DFT results

formula	space group	system	method	remark	result
(101) surface of α-cristobalite SiO<sub>2</sub> with 4.9 Q³ silanols/nm²	-	band of the C-C stretch of CH3 bonded to C (mixed with the rock of CH3 bonded to C; the 2nd highest in wavenumber of 3 such; one mode per cell) at the reacting site after the step O-H* + Mo(NtBu)2(NMe2)2 → O-Mo(NtBu)2(NMe2)* + HNMe2, lateral cell size 1.6 nm²	rev-vdW-DF2	not checked against measurements; the product may have lower forms	IR intensity per cell from the dynamic dipole normal to the surface 0.1 km/mol
an extra Zn atom in amorphous GeO2	-	charge +2, Fermi level at mid-gap, mean over cells' lowest sites	PBEsol on r²SCAN geometries	not checked against measurements; a learned potential made the glass	E<sub>sol</sub> (ref. bulk Zn) -0.66 eV; dissolution energy with respect to a free Zn atom -2.24 eV
quartz-type GeO<sub>2</sub>	-	complex formed by an aluminum-on-germanium substitution and hydrogen at an interstitial site, charge-state-specific ground-state geometry	r2SCAN	not checked against measurements	P<sub>min</sub> (q = 0), lowest principal value of the elastic dipole tensor P<sub>ij</sub> (P > 0 for expansion) -0.8 eV; P<sub>2</sub> (q = 0), elastic dipole tensor eigenvalue with P<sub>1</sub> ≤ P<sub>2</sub> ≤ P<sub>3</sub> (positive for expansion) 1.0 eV; largest principal value of the elastic dipole tensor in charge state 0 (positive for lattice expansion) 3.3 eV
diamond cubic Si	Fd-3m	complex formed by a substitutional selenium dopant and a substitutional tin dopant, μ<sub>tot</sub>(q = +2) = 0 μB, μ<sub>tot</sub>(q = +1) = 1 μB	HSE06	-	ΔQ (+2/+1) 0.73 amu^½ Å; largest atom displacement on changing charge state, +2/+1 0.04 Å